A (0001) film of Cu3Sn (about 9 Å thick, with Au for the outermost Sn) was studied in DFT-PBE, where its average nearest-neighbor distance equals 2.624 Å, its thickness t measured between outermost atomic centres equals 6.376 Å and its distance from a substituent to the closest unsubstituted atom of the slab equals 2.726 Å.
RuGeS (1 0 0) (Pmn21) (5.9 Å slab) was studied in DFT-PBE, where its average nearest-neighbor distance equals 2.339 Å, its height difference between the highest and lowest nuclei in the film equals 4.869 Å and its shortest interatomic contact equals 2.242 Å.
Within DFT-PBE, the (010) surface of WNb (Cmmm) (13.7 Å film) is found to have an average nearest-neighbor distance of 2.757 Å, a height difference between the highest and lowest nuclei in the film of 11.45 Å and a shortest interatomic contact of 2.684 Å.
A (0 0 1) slab of ZrTiO4 (zirconium titanate) (I41/a) (10.4 Å slab) was studied in DFT-PBEsol, where its average nearest-neighbor distance equals 1.885 Å, its height difference between the highest and lowest nuclei in the film equals 9.644 Å and its shortest interatomic contact equals 1.844 Å.
MnZnTe2 (11-20) (R3m) (8.7 Å slab) was studied in DFT-PBEsol (remark: not the ground state), where its average nearest-neighbor distance equals 2.613 Å, its height difference between the highest and lowest nuclei in the film equals 7.149 Å and its shortest interatomic contact equals 2.575 Å.
Within DFT-PBE, the (110) surface of rock-salt TaC (Fm-3m) (11.1 Å film) is found to have an average nearest-neighbor distance of 2.187 Å, a height difference between the highest and lowest nuclei in the film of 9.530 Å and a shortest interatomic contact of 2.104 Å.
Within DFT-PBEsol, Al2GeSiO7 (0 1 0) (Cm) (11.8 Å slab) is found to have an average nearest-neighbor distance of 1.716 Å, a height difference between the highest and lowest nuclei in the film of 10.88 Å and a shortest interatomic contact of 1.599 Å.
Within DFT-PBE, the (110) surface of FeNi3ZnAl3 (P4mm) (10.3 Å film) is found to have an average nearest-neighbor distance of 2.463 Å, a height difference between the highest and lowest nuclei in the film of 8.577 Å and a shortest interatomic contact of 2.389 Å.
Within DFT (LDA), PtPdSi2 (0 1 0) (Pmn21) (5.5 Å slab) is found to have an average nearest-neighbor distance of 2.380 Å, a height difference between the highest and lowest nuclei in the film of 4.440 Å and a shortest interatomic contact of 2.361 Å.
Zn2SSe (11-20) (R3m) (7.9 Å slab) was studied in DFT-PBE, where its average nearest-neighbor distance equals 2.336 Å, its height difference between the highest and lowest nuclei in the film equals 6.506 Å and its shortest interatomic contact equals 2.284 Å.
Pb5S3Se2 (11-20) (R-3m) (4.2 Å slab) was studied in DFT (r2SCAN), where its average nearest-neighbor distance equals 2.749 Å, its height difference between the highest and lowest nuclei in the film equals 2.093 Å and its shortest interatomic contact equals 2.713 Å.
Within DFT-PBEsol, ferroelectric lithium metaniobate (11-20) (R3c) (5.1 Å slab) is found to have an average nearest-neighbor distance of 1.850 Å, a height difference between the highest and lowest nuclei in the film of 4.721 Å and a shortest interatomic contact of 1.782 Å.
Within DFT-PBE, Mg3ZnO4 (0 1 0) (C2/m) (7.6 Å slab) is found to have an average nearest-neighbor distance of 2.047 Å, a height difference between the highest and lowest nuclei in the film of 6.006 Å and a shortest interatomic contact of 1.987 Å.
The (001) surface of Hf2ZrC3 (Immm) (19.6 Å film) was studied in DFT-PBEsol, where its average nearest-neighbor distance equals 2.272 Å, its height difference between the highest and lowest nuclei in the film equals 17.92 Å and its shortest interatomic contact equals 2.170 Å.
NaBiO2 (0 0 1) (C2/c) (9.6 Å slab) was studied in DFT-PBE, where its average nearest-neighbor distance equals 2.186 Å, its height difference between the highest and lowest nuclei in the film equals 7.412 Å and its shortest interatomic contact equals 2.051 Å.
Within DFT-PBEsol, Ga5As2Sb3 (11-20) (R3m) (8.4 Å slab) is found to have an average nearest-neighbor distance of 2.545 Å, a height difference between the highest and lowest nuclei in the film of 7.208 Å and a shortest interatomic contact of 2.441 Å.
A sheet of tetradymite-type Bi2Te2Se (R-3m) (3 layers) was studied in r2SCAN+D3(BJ), where its average nearest-neighbor distance equals 3.051 Å, its thickness t measured between outermost atomic centres equals 27.83 Å and its average layer-to-layer distance equals 10.30 Å.
cubic chromium(III) nitride (1 1 0) (7.2 Å slab) was studied in DFT-PBEsol (remark: not the ground state; doubtful), where its average nearest-neighbor distance equals 1.916 Å, its height difference between the highest and lowest nuclei in the film equals 5.838 Å and its shortest interatomic contact equals 1.864 Å.
Within DFT-PBE, the (11-20) surface of NaScSTe (R3m) (6.0 Å film) is found to have an average nearest-neighbor distance of 2.643 Å, a height difference between the highest and lowest nuclei in the film of 4.742 Å and a shortest interatomic contact of 2.428 Å.
Within DFT (LDA), Mg4SiGe (1 0 1) (P4/mmm) (14.5 Å slab) is found to have an average nearest-neighbor distance of 2.691 Å, a height difference between the highest and lowest nuclei in the film of 12.34 Å and a shortest interatomic contact of 2.649 Å.
A (001) film of GeO2 (about 7 Å thick, with W for the outermost Ge) was studied in DFT-PBEsol, where its average nearest-neighbor distance equals 1.888 Å, its thickness t measured between outermost atomic centres equals 6.047 Å and its distance from a substituent to the closest unsubstituted atom of the slab equals 1.860 Å.
A two-dimensional (2D) nanosheet of Li3AlGa2S6 (C2) (3 ML) was studied in PBE+D3(BJ), where its average nearest-neighbor distance equals 2.325 Å, its thickness t measured between outermost atomic centres equals 12.60 Å and its average layer-to-layer distance equals 4.973 Å.
WC-type niobium(III) nitride (11-20) (P-6m2) (4.4 Å slab) was studied in DFT-PBE, where its average nearest-neighbor distance equals 2.112 Å, its height difference between the highest and lowest nuclei in the film equals 2.776 Å and its shortest interatomic contact equals 2.066 Å.
Within DFT-PBEsol, CoCuSi4 (11-20) (R-3m) (7.7 Å slab) is found to have an average nearest-neighbor distance of 2.308 Å, a height difference between the highest and lowest nuclei in the film of 6.072 Å and a shortest interatomic contact of 2.249 Å.